DFT results

The reaction Hf(NO3)4 → Hf(NO3)3* + NO3* at a full inhibitor layer of aniline (bound by aniline + OH* → C6H6N* + H2O; 4.2 per nm²) on amorphous HfO<sub>2</sub> surface bearing 6.7 OH groups per nm² (supercell area 1.19 nm², p<sub>gas</sub> = 10 Pa) was studied in transition-state theory on HSE06-D3(BJ)//r2SCAN+rVV10 (remark: not checked against measurements; a higher saddle may lie on the way; from a constrained structure, not a true saddle; one patch of a glass that a learned potential made; with estimated vibrations), where its log10 of the rate constant of the reaction from the adsorbed state in s⁻¹ (250 °C) equals -18.6.